First-principles data

Al2GaSb3 in Imm2, No. 44
functional: r2SCAN
formation energy: -0.2 eV atom⁻¹

GaReZn4 in F-43m, No. 216
functional: PBE
formation energy: 0.2 eV atom⁻¹

Pb2Ni3La in P6/mmm, No. 191
functional: PBE
D(E) averaged from about 0.2 eV below to about 0.2 eV above EF: 1.132 states/eV per atom

NbTiCa2O6 in P4/mmm, No. 123
functional: CHGNet 0.3.0 (machine-learned potential)
volume per atom: 13 Å^3/atom